## triclinic Ga₄P₃Sb in P1, Sn_Sb defect, on 1 of 4 sublattice sites
PBEsol results
substitutional energy: 0.65 eV

## orthorhombic Ag₃PSe₄ in Pmn2₁, Nb_Ag defect (site 2 of 2), on 1 of 12 sublattice sites
r2SCAN results
theoretical maximum bandgap in the neighbourhood of the Fermi energy: 0.255 eV
theoretical energy separation between the highest filled and lowest empty states: 0.255 eV

## triclinic PdSi₃P₂ in P1, Ge_Si defect (site 6 of 6), on 1 of 18 sublattice sites
PBEsol results
substitutional energy: 0.35 eV

## InBNP in Cm
r2SCAN+D3(BJ) results
E_f: 0.09 eV per atom

## HfPtGe in Pnma, neutral Pt interstitial, 24-atom cell, from the pure elements
r2SCAN results
E_f: 4.38 eV

## A15 trimolybdenum silicide in Pm-3n, Pt_Si defect, on 1 of 8 sublattice sites
PBEsol results
substitutional energy: 0.91 eV

## monoclinic Be₃Se₂S in C2/m
rev-vdW-DF2 results
volume: 17.5 Å3/atom

## trigonal Ba₂Rh(11-20) slab in P-3m1, 6.6 Å thick
r2SCAN results
surface formation energy: 0.39 J m-2

## Ti₄IrCu, (110) slab, around 8 angstroms thick, outermost copper swapped out for lithium
HSE06 results
theoretical Eg: 0.00 eV

## Ta2Pd3 in I4/mmm, (110) surface, 7.9 Å film
HSEsol results
DOS within ~0.2 eV of EF: 0.599 states/eV per atom

## tetragonal PdNi₂Sn in P4/mmm
PBEsol results
DOS within ~0.4 eV of EF: 0.751 states/eV per atom
Hill-averaged shear modulus GH: 79.25 GPa
modulus of elasticity (Hill average): 208.1 GPa
elastic constant C11: 269.3 GPa
elastic constant C12: 146.4 GPa
elastic constant C13: 147.4 GPa

## monoclinic Fe₅Sn(010) slab in C2/m, 8.2 Å thick
PBEsol results
DOS within ~0.2 eV of EF: 0.896 states/eV per atom
spin polarization near the Fermi level: -33.05 %
largest single-site spin moment (m_max): 2.664 μ_B

## MnFe5Ni6 in C2/m
r2SCAN results
net magnetization: 1.85 Bohr magnetons per atom

## monoclinic Cd₅STeSe₃ in Pm
PET-OMat-S (machine-learned potential) results
E_f: -0.58 eV per atom

## trigonal PbCdSnS₃(11-20) slab in P3m1, 6.0 Å thick
r2SCAN+rVV10 results
ionization energy: 4.88 eV

## TiZn6 in R-3m, neutral Zn vacancy (next to 1 Ti and 10 Zn), 28-atom cell, Zn-rich
LDA results
remark: doubtful: it includes the strain energy of another functional's geometry
E_f: 1.52 eV

## tetragonal Ta₆WMo(100) slab in I4/mmm, 4.6 Å thick
HSE06 results
remark: doubtful
DOS within ~0.2 eV of EF: 1.178 states/eV per atom

## ScCoCuIn in F-43m
r2SCAN results
remark: doubtful: it includes the strain energy of another functional's geometry
E_f: -0.27 eV per atom

## aluminum, (10-11) slab, around 11 angstroms thick, outermost aluminum swapped out for cobalt
HSE06 results
DOS within ~0.2 eV of EF: 0.323 states/eV per atom

## monoclinic Li₂HgHF₆ in C2/m
HSE06 results
DOS within ~0.4 eV of EF: 0.208 states/eV per atom

## Ca2Pt2Ga in P-1, Al substituting for Ga, 1 in 6
PBEsol results
DOS within ~0.4 eV of EF: 0.363 states/eV per atom

## NiAs-type PtSn in P6₃/mmc
WC results
theoretical Eg: 0.00 eV
lab value: band gap 0 eV (B8_1, a metal, no gap)

## trigonal Sn₃SeTe₂ in P-3m1
HSE06 results
theoretical energy separation between the highest filled and lowest empty states: 0.000 eV

## monoclinic Ga₆Te₅Se in Cm, nanosheet, 1L
HSE06+D3 results
theoretical direct gap Eg,dir: 2.167 eV